Calculated properties

| compound | symmetry | case | functional | remark | result |
|---|---|---|---|---|---|
| bare AlN(10-10) | - | surface Al atom (bonded to 3 N, and to Cl of the adsorbate; level with the adsorbate-free surface's top heavy atom; Al-N 1.78 to 1.90 Å, Al-adsorbate Cl 2.35 Å; one of 2 alike) beside intact adsorbed ZrCl4, coverage 1.08 per nm² | HSE06 ΔSCF on r2SCAN+rVV10 geometries | its lab check passed, but had no case like this; its calibration, in a metal, may not carry over | Al 2p3/2 core-electron binding energy (CEBE) from the adsorbate-free substrate's vacuum level on a scale anchored to one measured line 77.97 eV |
| wurtzite GaN | P63mc | Mg on Ga's site next to a vacancy of N, in its lowest form at each charge | DD-r2SCAN | not checked against measurements | lowest eigenvalue of the elastic dipole tensor in charge state 0 (positive for lattice expansion) 0.5 eV; intermediate principal elastic dipole component, charge 0 (sign convention: positive = expansive) 0.5 eV; highest principal component of the elastic dipole tensor, P_max (charge state 0, positive for expansion of the host) 1.0 eV |
| slab model of the antipolar orthorhombic Pbca ZrO2 (010) surface (free-standing, 6 cation layers) | - | indices based on a 10.1 × 5.3 × 5.1 Å unit cell, +3% in-plane biaxial strain, no adsorbates | r2SCAN+rVV10 | not checked against measurements; it may have no barrier to the lower form; only metastable | average bond distance in metal layer 1 counting inward from the surface (mean of top and bottom) 2.060 angstrom; average bond distance in metal layer 2 counting inward from the surface (mean of top and bottom) 2.151 angstrom; average bond distance in metal layer 3 counting inward from the surface (mean of top and bottom) 2.165 angstrom |
| gaseous Zr(SiCl3)Cl3 | - | name: trichloro(trichlorosilyl)zirconium | binary-encounter-Bethe (BEB) theory on Hartree-Fock orbitals with an ωB97M-V threshold | not checked against measurements; Hartree-Fock's electronic state may differ from DFT's | k_ion (Maxwellian electrons, k_BT = 2 eV) 3.5e-16 m³/s; k_ion (Maxwellian electrons, k_BT = 3 eV) 3.5e-15 m³/s; k_ion (Maxwellian electrons, k_BT = 5 eV) 2.7e-14 m³/s; k_ion (Maxwellian electrons, k_BT = 10 eV) 1.6e-13 m³/s |
| AsIn | F-43m | interstitial He at the intrinsic stacking fault on (111), charge state 0 | r2SCAN (VASP) | not checked against measurements | minimum segregation energy over the fault sites (E_seg < 0 when bound) -0.148 eV |
| V_O near the Al2O3/Ge(001) interface | - | interface 2 between the lower (001) face of Ge and amorphous Al2O3, 3.4 Å into the Al2O3, 3 Al nearest neighbours | HISS | one site in one model; one charge is only metastable; a nearby site is lower; a lower state of another sort isn't counted; includes a wider rearrangement of the stack; not converged with the cell's size; a lower structure may be missing; the same calculation in HSE06 missed its lab check | E(+2/+1) − E_V, with E_V of Ge 1.40 eV; E(+2/0) − E_V, with E_V of Ge 1.22 eV |
| wurtzite CdSe | P63mc | La on Cd's site | DD-RSH-CAM | a further charge may be stable; this method missed its lab check | highest stable charge state 1 e; minimum stable charge state 0.00 e |
| subsurface F migration toward the (110) surface of Mo | - | the most weakly bound atom of an adsorbed layer of 5.3 F atoms/nm² (3 per cell), with the others left on the surface, from its most stable site 2.15 to 4.3 Å deep to that on the surface | RPBE on rescaled rev-vdW-DF2 geometries | not checked against measurements; the saddle leads to a state with another adatom moved | overall classical barrier height (ZPE excluded) 0.67 eV |